Simulation summary

Compound & Theory & Reaction energy of the hop [eV] & Migration energy [eV] \\
\hline
S hopping along Si³⁺-O-Si³⁺ at a Si(110)/SiO2 interface, model C (across 24: Si-O-Si 141°) at -0.1% strain & PET-MAD (a learned potential) & 0.431 & 0.517 \\